{"formula": "GeS2", "sg": "P42/nmc", "case": "scandium replacing germanium (Sc(Ge)), substitution level 1/8", "xc": "rVV10", "remark": "doubtful: the moment doesn't fit the electron count, so bands are partly filled on this k-mesh", "net spin moment of the cell [μB]": 0.768, "largest spin moment on one atom [μB]": 0.077}
{"formula": "KO", "sg": "Cmce", "case": "(110) face, 7.2 Å thin film", "xc": "r2SCAN+D3(BJ)-ATM", "computed band gap [eV]": 1.93}